Computed values

Crystal  Space group  System  Theory  Formation energy [eV per atom]
PbTiS2  R-3m  -  DFT-r2SCAN  -1.19
Mg3CdS4  Pmn21  -  DFT-r2SCAN  -1.44
Sc5Sb2Se  Pnma  -  r²SCAN+rVV10  -1.14
TiPtAl  P63/mmc  spin polarisation off  DFT-r2SCAN  -0.98
Sr4As2O  I4/mmm  -  DFT-r2SCAN  -1.85
YC  C2/m  -  DFT-r2SCAN  -0.35
K3Ho(PO4)2  P21/m  -  DFT-r2SCAN  -2.84
Zn8ZrSn15O40  Cm  -  r²SCANh  -1.82
BBN  Fmm2  -  DFT-HSE06  -2.30
AgBe35O36  Cm  -  DFT-r2SCAN  -2.84
MAX-phase Mo2GaC  -  -  DFT (LDA)  -0.19
Gd3Ni6In2  Im-3m  -  DFT-r2SCAN  -0.34